First-principles data

Crystal, Space group, Functional, Shear modulus [GPa], Young's modulus [GPa]
Fe6Be2N, "Fm-3m, No. 225", r2SCAN, 63, 167